First-principles data

DFT-PBEsol predicts that Mo at the Σ5 (210)[001] symmetric tilt grain boundary in fcc Rh (1.24 solute atoms per nm²) (remark: the same calculation in r2SCAN missed its lab check) has an impurity segregation energy at its preferred segregation site, relative to its preferred site in bulk rhodium (negative if bound) of -0.05 eV.

r2SCAN with HSE06 band edges + a polaron self-interaction correction gives Al_i in rutile (titania) (remark: a lower state may be missing; the host's gap is unsure) a (2+/3+) CTL above the VBM of 3.21 eV and a (2+/3+) CTL below the CBM of 0.17 eV.

RPBE//rev-vdW-DF2 gives CH3N* dissociation to CH3* + N* on the CoSi(100) surface exposing both Co and Si a barrier height from the adsorbed reactant to the transition state of 1.65 eV.

DFT-r2SCAN gives the H_i-N_Ge associate in diamond-cubic germanium (Fd-3m, no. 227) (at the measured lattice, charge 0, atom: N with 1 H at 1.06 Å and 3 Ge at 2.08 Å, part of the defect) a ground-state q_Bader(N) of -1.33 e.

HSE06-D3(BJ)//r2SCAN+rVV10 predicts that the reaction O-H* + HfCp(NMe2)3 → O-Hf(NMe2)3* + CpH (first ligand exchange) on monoclinic HfO2(-111) with hydroxyl coverages of 2.3 OH/nm² (terminal) and 2.3 OH/nm² (bridging) (surface cell area 1.31 nm²) (remark: r2SCAN+rVV10 missed its lab check on barriers; a higher saddle may lie on the way; a lower path may exist) has an activation energy from the adsorbed state of 0.80 eV, an apparent activation energy (TS relative to the separated reactants) of -0.66 eV, a backward barrier from the adsorbed products of 2.77 eV and an E_a,overall incl. desorption (largest energy increase from any state to a later one) of 0.80 eV.

r2SCAN-D4/SMD//B3LYP-D4 predicts that the reaction of HF2⁻(aq) with the low-k SiOCH model cluster Si(CH3)(OH)2-OSiH3 that cleaves the Si–O bond (explicit solvation by 3 further H2O, 1 mol dm⁻³ etchant, by an associative mechanism) (remark: this method missed its lab check) has a ΔG of the reactant complex vs. separated reactants (25 °C) of 4.2 kJ mol⁻¹, an activation free energy ΔG‡ from the isolated reactants to TS1 at 25 °C (H transfer with formation of the Si-F bond) of 48.7 kJ mol⁻¹, a Gibbs free energy of the intermediate (adduct) relative to the separated reactants at 25 °C of 42.3 kJ mol⁻¹, a Gibbs free energy of TS2 (Si–O bond cleavage with H transfer) relative to the separated reactants at 25 °C of 44.7 kJ mol⁻¹ and a G(product complex) − G(separated reactants) at 25 °C of -0.4 kJ mol⁻¹.

rev-vdW-DF2 predicts that the HF(a) → F(a) + H(a) dissociation step on the Al-terminated (001) facet of θ-CuAl2 (remark: this method missed its lab check; the saddle is mainly another motion than the bond's breaking) has a barrier height from the adsorbed reactant to the transition state of 0.02 eV and a transition-state energy relative to the gas-phase reactant of -0.17 eV.

DFT-PBEsol predicts that Bi-substituted polar orthorhombic ZrO2 with Bi on 12.5% of cation sites and 3.12% of the O sites vacant to compensate it (zero pressure, single Zr28Bi4O62 SQS realization, uniform (no nucleation or domain walls) switching via Pbcm with through-plane O displacement past the cations) (remark: the same calculation in r2SCAN+rVV10 missed its lab check; real films switch at far lower fields) has an intrinsic coercive field from the maximum slope of the switching path, forward of 14.9 MV/cm and an intrinsic E_c from the steepest slope of the path (backward) of 12.9 MV/cm.

rev-vdW-DF2 gives Y adatom on a free-standing 1H-NbS2 monolayer containing a single top-layer S vacancy (at the highest point of the minimum-energy path through the sheet) a height above the mid-plane of the sheet of 0.04 Å, a Bader charge of Y of 1.73 e, a Hirshfeld spin population of Y, N↑ − N↓ of 0.00 Bohr magnetons, a total magnetic moment of 0 Bohr magnetons, a nearest-neighbor Y–S distance of 2.52 Å and a nearest-neighbor Y–Nb distance of 3.25 Å.

LAK ΔSCF on r2SCAN geometries predicts that a Zn atom (neighbours O at 1.93, 1.94 and 2.12 Å; H at 1.64 Å; nearest metal Zn at 2.90 Å; 1.64 Å from the defect) at an O vacancy holding one H (charge +1; as H on metal; the missing O was bonded to 4 Zn; nearest metals Zn at 2.1 Å, Zn at 2.3 Å, Zn at 2.4 Å, Zn at 2.6 Å and Zn at 3.3 Å) in amorphous indium gallium zinc oxide with an atomic ratio of In:Ga:Zn = 1:1:4 (remark: not checked against measurements; a learned potential made the glass; includes a lasting rearrangement of the glass; without the cell's charged background, about 0.2 eV higher per unit of positive charge) has a Zn 2p XPS binding energy shift vs. the mean over Zn atoms in the defect-free film of 0.36 eV.

HSE06 on r2SCAN geometries predicts that interstitially incorporated K in amorphous Ga2O3 (q = +1, E_F = E_g/2 above the VBM, average of the lowest-energy sites of all cells) (remark: not checked against measurements; a learned potential made the glass) has an insertion energy relative to an isolated K atom of -3.84 eV.

rev-vdW-DF2 with spin-orbit coupling gives a 5-layer stack of GaS in AbbA BccB CaaC AbbA BccB stacking (sites labeled bottom to top, uppercase for anions and lowercase for cations) (remark: not checked against measurements) a VBM relative to the vacuum level above (at 0.07 of the way from Γ to K) of -5.902 eV, a contribution of layer 1 from the bottom to the valence band maximum of 7 %, a contribution of layer 2 from the bottom to the valence band maximum of 22 %, a contribution of layer 3 from the bottom to the valence band maximum of 33 %, a contribution of layer 4 from the bottom to the valence band maximum of 28 % and a contribution of layer 5 from the bottom to the valence band maximum of 10 %.

PBE0-D3(BJ)//ωB97X-D3(BJ) gives the gas-phase protolysis WO2Cl2 + N2H4 → WO2(NH2NH)Cl + HCl (remark: the same calculation in ωB97M-V missed its lab check on transition metals' reaction enthalpies) a ΔH_rxn at 298 K of 8.9 kJ mol⁻¹.

harmonic transition-state theory on r2SCAN+rVV10//rev-vdW-DF2 predicts that Al(CH3)3Cl* dissociation to Al(CH3)3* + Cl* on the Al3Sc(111) surface exposing both Al and Sc (remark: the same calculation in rev-vdW-DF2 missed its lab check on barriers; the path may rise further; only an estimate, as no saddle converged) has a log10(k_rev/s⁻¹) at 300 °C, per site at unit coverages of 7.6.

RPBE//rev-vdW-DF2 gives the surface reaction CH3N(CH3)CH2CN(CH3)CH3_ads → CH3N(CH2)CH2CN(CH3)CH3_ads + H_ads on single-crystal Co(0001) a barrier height from the adsorbed reactant to the transition state of 0.97 eV.

r2SCAN+rVV10 gives the reaction Si-CH3 + H2 → Si-H + CH4 of one molecule with one Si-CH3 bond in low-k organosilicate glass (SiCOH) with a 1:1 CH3:Si ratio (Si22C22O33H66 supercell) (before reaction, with the molecule adjacent to one 1.86 Å bond selected for low transition-state energy, the Si under attack bound to 2 O and 2 C, the leaving C to 3 H and 1 Si at 110°, 111° and 112° from the bond) (remark: the glass is a bond-switching model) an attacked-Si Bader charge of 3.05 e, a Bader charge on the leaving C atom of -0.76 e, a Bader effective charge of the attacking H atom from the molecule of 0.02 e and a Bader effective charge of the H atom that undergoes transfer of -0.02 e.

r2SCAN ΔSCF on r2SCAN+rVV10 geometries predicts that a Ge atom (in Cl3GeH2HfO3; bonded to 3 O, and to O of the surface) of the adsorbed product of the step Ge-O-H* + HfCl4 → Ge-O-HfCl3* + HCl (earlier: GeCl4 binds at O-H and loses Cl as HCl, then H2O replaces the grafted group's Cl with OH, releasing HCl (three times)) on α-cristobalite SiO2 (101) with silanol number α_OH = 4.9 nm⁻² (single silanols) (at a coverage of 0.61/nm²) (remark: not checked against measurements; a 3p hole stands in for the 3d one; the product may have lower forms) has a Ge 3d5/2 CLS relative to Ge coordinated to 4 Cl in an isolated GeCl4 molecule of -1.61 eV, a Ge 3d5/2 initial-state shift vs. Ge bound to 4 Cl in GeCl4(g) of -1.29 eV and a core-hole screening part of the Ge 3d5/2 CLS relative to Ge coordinated to 4 Cl in an isolated GeCl4 molecule of -0.32 eV.

LAK + Boltzmann transport with a constant mean free path predicts that BaPtAs (P213) (r2SCAN structure) (remark: not checked against measurements; without dispersion, so weakly bound layers or chains may lie too far apart) has a [ρ(B) − ρ(0)]/ρ(0) (orbital, B ⊥ J, mean of three axes, Bλ = 100 T nm) of 3.1 %, a [ρ(B) − ρ(0)]/ρ(0) (orbital, B ⊥ J, mean of three axes, Bλ = 1000 T nm) of 160 %, an orbital magnetoresistance with field parallel to current (average of three axes, B times mean free path = 100 T nm) of 0.57 % and an orbital magnetoresistance with field parallel to current (average of three axes, B times mean free path = 1000 T nm) of 7.0 %.

DFT-HSE06 predicts that tetragonal HfO2 (P42/nmc) whose cation sites are 12.5% Al and 6.25% Ge and whose O sites are 3.12% vacant for charge compensation (0 GPa, Hf26Al4Ge2O62 quasirandom supercell, single configuration) (remark: not checked against measurements; the tetragonal cell is distorted, and is tetragonal only on average) has a calculated bandgap energy (counting any defect levels) of 5.8 eV.

LAK on r2SCAN geometries gives an O atom (bonded to 3 In and 1 Ga at 2.02 to 2.22 Å) in amorphous indium gallium zinc oxide with an atomic ratio of In:Ga:Zn = 3:1:2 (defect-free, melt-quenched sample 3) (remark: such values missed their lab check; a learned potential made the glass) an oxygen-17 quadrupolar coupling C_Q of -1.59 MHz.

LDA on r2SCAN geometries gives the I_2 stacking fault on (0001) in hexagonal InN (indium(III) nitride) (P63mc, no. 186) (n = 2×10²⁰ cm⁻³) (remark: not checked against measurements) a fault energy per unit area of 66.7 mJ/m².

HSE06-D3(BJ)//r2SCAN+rVV10 gives the ligand transfer F* + Sn(acac)2 → acac* + SnF(acac), which hands acac to a top In atom (originally bonded to 6 F) on InF3(01-12) (1.17 nm² cell) (remark: not checked against measurements; crowded by its periodic images) an adsorption energy before reaction (negative if bound) of -1.75 eV.

ωB97M-V//ωB97X-D3(BJ) gives the gas-phase reaction Si(OCH3)3(CH2CH2CH3) + cyclo[OSiH2OSiH2] → Si(OCH3)2(CH2CH2CH3)(OSiH2OSiH2OCH3) (second reactant: a molecular model of a siloxane ring of two Si; surface modeled: silica) (remark: not checked against measurements) a ΔH_rxn at 298 K of -161.2 kJ mol⁻¹, a reaction free energy ΔG at 100 °C and 1 bar of -100.9 kJ mol⁻¹, a reaction free energy ΔG at 200 °C and 1 bar of -83.4 kJ mol⁻¹, a reaction free energy ΔG at 300 °C and 1 bar of -65.8 kJ mol⁻¹ and a reaction free energy ΔG at 400 °C and 1 bar of -48.2 kJ mol⁻¹.

ωB97M-V/SMD//B3LYP-D4 with 12 explicit outer waters and a learned potential's vibrations predicts that the aqueous conversion of [Bi(C2H5NO2)(OH)(H2O)3]²⁺ (pentagonal pyramidal, singlet, ligand bound by 2 carboxyl O, protonated at amine N) to [Bi(C2H4NO2)(H2O)5]²⁺ (pentagonal bipyramidal, singlet, ligand bound by 1 amine N and 1 carboxyl O) (balanced by liquid water; ligand, in any protonation state: glycinate) (remark: not checked against measurements; unsure by about 10 kJ/mol) has a standard Gibbs energy change at 25 °C of 3.0 kJ mol⁻¹.

LAK on r2SCAN geometries predicts that a Ga atom (bonded to 5 O; to 4 O without the defect; 2.48 Å from the defect) at interstitial H (charge -1; as a hydroxyl; nearest metals Ga at 2.0 Å, Ga at 2.5 Å, Ga at 2.5 Å, Ga at 3.1 Å and Ga at 3.7 Å) in amorphous Ga2O3 (remark: such values missed their lab check; a learned potential made the glass; metals trap two of the electrons, and in HSE06 such forms are almost never as stable as charge +1) has a C_Q(⁷¹Ga) of 20.5 MHz.

r2SCAN+rVV10 gives LaLuO3 crystallized in a perovskite lattice (P21/m film in (001) orientation, strained -3% along both in-plane directions, a ≤ b in the pseudocubic basis) (remark: this method missed its lab check; r2SCAN+rVV10 missed a lab check of how strain shifts anatase's soft mode) a frequency of the a-polarised soft phonon of 141 cm-1, a b-axis soft-mode frequency of 74 cm-1, a frequency of the soft mode polarized along c of 72 cm-1, a proportion of the ionic dielectric response along a arising from the soft phonon of 0.17, a relative contribution of the soft mode to the lattice dielectric constant along b of 0.25 and a proportion of the ionic dielectric response along c arising from the soft phonon of 0.23.

r2SCAN+rVV10//rev-vdW-DF2 gives Ti(NH2)F(a) → TiF(a) + NH2(a), TiN(100), N/Ti termination (remark: the same calculation in rev-vdW-DF2 missed its lab check; the saddle is mainly another motion than the bond's breaking; the top lies below the separated reactants or products) a barrier height from the adsorbed reactant to the transition state of 2.03 eV.

r2SCAN+rVV10 gives the SnS-type SnTe monolayer (at +4% strain along the zigzag axis with the other axis held, uniform polarization reversal at fixed lattice, s is the path length over all atoms) (remark: not checked against measurements) an energy at a distance of 0.07 Å along the path minus the initial energy of 0.6 meV per 4-atom cell, an energy at a distance of 0.13 Å along the path minus the initial energy of 1.3 meV per 4-atom cell, an energy at a distance of 0.23 Å along the path minus the initial energy of -2.1 meV per 4-atom cell, an energy at a distance of 0.33 Å along the path minus the initial energy of -10.3 meV per 4-atom cell and an energy at a distance of 0.43 Å along the path minus the initial energy of -15.7 meV per 4-atom cell.

harmonic transition-state theory on rev-vdW-DF2 gives the Ir(211) surface step *Ir(acac)2 + *O → *Ir(CH3C(O)CC(CH3)O)(acac) + *OH (acac: acetylacetonate) (remark: this method missed its lab check on barriers; the barrier may be too low, as DFT didn't follow the whole path; the barrier may be far too high, as the path may not begin at the reactant's lowest pose) a log10 of the forward rate coefficient in s⁻¹ per surface site at 200 °C, for unit coverages of the reactants of -11.3, a log10 of the forward rate coefficient in s⁻¹ per surface site at 300 °C, for unit coverages of the reactants of -7.1, a log10 of the forward rate coefficient in s⁻¹ per surface site at 400 °C, for unit coverages of the reactants of -4.1 and a log10(k_rev/s⁻¹) at 300 °C, per site at unit coverages of -10.7.

harmonic transition-state theory on optB88-vdW//rev-vdW-DF2 gives the reaction MoF5* + B* → MoF4* + BF* on Mo(110) precovered with 23.2 B per nm² (1.12 nm² cell) (remark: the same calculation in rev-vdW-DF2 missed its lab check on clean surfaces' barriers; a ligand has nearly left the adsorbed molecule; the barrier may be too high, as the path starts above the reactants' lowest state; only an estimate, as no saddle converged) a log10 of the forward rate coefficient in s⁻¹ per surface site at 200 °C, for unit coverages of the reactants of -1.0, a log10 of the forward rate coefficient in s⁻¹ per surface site at 300 °C, for unit coverages of the reactants of 1.5 and a log10 of the forward rate coefficient in s⁻¹ per surface site at 400 °C, for unit coverages of the reactants of 3.2.

HSE06 (partly with r2SCAN force constants) + T-matrix and Boltzmann transport predicts that Te_P in cubic indium(III) phosphide (F-43m, no. 216) (charge state +1, free-carrier scattering neglected, defect concentration 1 × 10²⁰ cm⁻³) (remark: the same calculation in r2SCAN missed its lab check on dopants that give free carriers) has an average phonon-defect scattering rate at 0.5 THz due to the mass difference only of 0.034 ns⁻¹, an average phonon-defect scattering rate at 1 THz due to the mass difference only of 0.85 ns⁻¹, an average phonon-defect scattering rate at 1.5 THz due to the mass difference only of 12 ns⁻¹, an average phonon-defect scattering rate at 2 THz due to the mass difference only of 21 ns⁻¹ and an average phonon-defect scattering rate at 3 THz due to the mass difference only of 8.4 ns⁻¹.

DFT-r2SCAN predicts that Nb on Ta's site at the top of the slip by 1/2[1-11] on (110) in Ta (Im-3m) has a Bader charge on Nb at the site closest to the fault plane of 0.13 e, a nearest-neighbor distance of Nb on the site nearest the fault plane of 2.855 Å, a QTAIM charge of Nb at a site remote from the fault of 0.15 e, a Nb nearest-neighbour distance far from the fault plane of 2.851 Å and a ΔV_rel at a site remote from the fault plane of 0.0 Å3.